Simulation summary

## intermetallic BaPtPd$_{2}$Ga$_{4}$ [R$\bar{3}$m]
r2SCAN+SOC results
mean density of states in a window of roughly ±0.4 eV centred on E$_{F}$: 0.344 states/eV per atom

## Pb5 S4 Se1 Sn1 Te1 [Pm]
HSE06 results
calculated band-gap energy: 0.81 eV

## hafnium zirconium silver nitride Hf$_{2}$ZrAgN [P2/m], carbon incorporated on the nitrogen sublattice, sublattice concentration 1/6
HSE06 results
substitutional energy: 1.56 eV

## chromium tin selenide Cr$_{4}$SnSe$_{8}$ [F$\bar{4}$3m]
PBEsol results
mean density of states in a window of roughly ±0.4 eV centred on E$_{F}$: 0.326 states/eV per atom
spin polarisation in the vicinity of the Fermi level: 68.72 %
largest atomic spin magnetic moment: 2.811 μ_B

## cesium potassium sodium telluride CsKNa$_{2}$Te$_{2}$ [P4mm], neutral cesium vacancy defect, calculated in a cell of 24 atoms
WC results
calculated maximum gap around the Fermi energy: 1.983 eV
calculated E$_{gap}$ (HOMO-LUMO): 0.000 eV

## strontium platinum hydride Sr$_{2}$PtH$_{6}$ [Cmce]
r2SCAN results
average volume per atom: 12.1 Å^3/atom

## Al1 As1 Ga1 Sb1 [Pmm2], (100) slab, 10.5 Å thin film
HSE06 results
electron affinity χ: 4.07 eV

## titanium palladium nitride Ti$_{2}$PdN [R$\bar{3}$m]
PBEsol results
elastic modulus C$_{13}$: 119.6 GPa
elastic modulus C$_{33}$: 390.1 GPa
elastic modulus C$_{44}$: 62.17 GPa
Poisson's ratio (Hill): 0.314
polycrystalline P-wave velocity: 6.642 km/s
transverse wave speed c$_{T}$ in a polycrystalline solid: 3.462 km/s

## scandium aluminum nitride Sc$_{6}$Al$_{2}$N [Fm$\bar{3}$m]
PBEsol results
average volume per atom: 18.8 Å^3/atom

## gallium aluminum arsenide GaAl$_{2}$As$_{3}$ [P6$_{3}$mc], (10$\bar{1}$0) slab, 6.9 Å thin film
GW (G0W0 from r2SCAN) results
calculated band-gap energy: 2.49 eV

## intermetallic VCr$_{2}$Pt$_{8}$ [Immm]
MACE-MPA-0 (machine-learned potential) results
heat of formation: -0.26 eV atom⁻¹

## intermetallic Ca$_{2}$Ga$_{3}$Al, slab cut parallel to the (010) plane, ~9 Å thick, indexed on the ordered crystal's axes, outermost Al replaced by Zn
PBEsol results
calculated band-gap energy: 0.00 eV

## titanium aluminum boride Ti$_{3}$AlB$_{4}$ [Pmmm]
optB88-vdW results
mean density of states in a window of roughly ±0.4 eV centred on E$_{F}$: 0.458 states/eV per atom

## intermetallic PtAl$_{4}$Ga [P4/mmm]
r2SCAN+SOC results
average volume per atom: 17.6 Å^3/atom

## indium aluminum nitride In$_{2}$AlN$_{3}$ [P$\bar{3}$m1], (11$\bar{2}$0) slab, 6.3 Å thin film
HISS results
calculated lowest direct band-gap energy E$_{dir}$: 0.293 eV

## Mn2Co3Ni3 [P4mm], neutral N interstitial, 32-atom cell
r2SCAN results
mean density of states in a window of roughly ±0.4 eV centred on E$_{F}$: 0.711 states/eV per atom
spin polarisation in the vicinity of the Fermi level: -42.92 %
M$_{tot}$ per cell: 55.9 μ_B
largest atomic spin magnetic moment: 3.574 μ_B

## Ge1 La6 Te5 [C2/m], (010) slab, 6.7 Å thin film
PBEsol results
mean density of states in a window of roughly ±0.2 eV centred on E$_{F}$: 0.514 states/eV per atom

## cobalt chromium telluride CoCr$_{2}$Te$_{4}$, slab cut parallel to the (001) plane, ~12 Å thick, indexed on the ordered crystal's axes, outermost Te replaced by Se
PBEsol+DMFT results
maximum long-time d-shell magnetic moment in the paramagnetic phase: 3.712 μ_B
largest instantaneous d-shell magnetic moment: 3.896 μ_B

## Sc9NbGe6 [P-6], close pair
r2SCAN results
pairwise interaction energy ΔE$_{int}$ (positive = repulsive): -0.428 eV

## Ag6Ni2RhAu3 [Cmmm]
LDA results
remark: doubtful: it includes the strain energy of another functional's geometry
alloy formation enthalpy from the P4/mmm parent compounds Ag$_{2}$NiAu and Ag$_{2}$RhAu: 7.497 meV per atom

## intermetallic La$_{4}$Pt$_{3}$Zn [Pmm2], neutral platinum vacancy defect (site 3 of 3), calculated in a cell of 32 atoms
r2SCAN results
mean radial displacement of the defect's first coordination shell (positive outward): 0.072 Å
maximum atomic displacement in the host lattice: 0.125 Å

## intermetallic TaRhCuGa [F$\bar{4}$3m], neutral gallium on the copper site, relative to the pure elements, supercell of 32 atoms
HSE06 results
remark: doubtful: it includes the strain energy of another functional's geometry
formation energy E$_{f}$: 0.70 eV

## intermetallic Sc$_{2}$Pt$_{2}$Ga$_{3}$Al [Cm], (010) slab, 8.4 Å thin film
SevenNet-0 (machine-learned potential) results
surface energy: 1.06 J/m2

## intermetallic Mg$_{3}$Al$_{13}$ [Amm2], neutral aluminum on the magnesium site (next to 11 Al and 1 Mg), calculated in a cell of 32 atoms
r2SCAN results
remark: doubtful: the k-mesh, or the interpolation on it, may be too coarse
mean density of states in a window of roughly ±0.4 eV centred on E$_{F}$: 0.320 states/eV per atom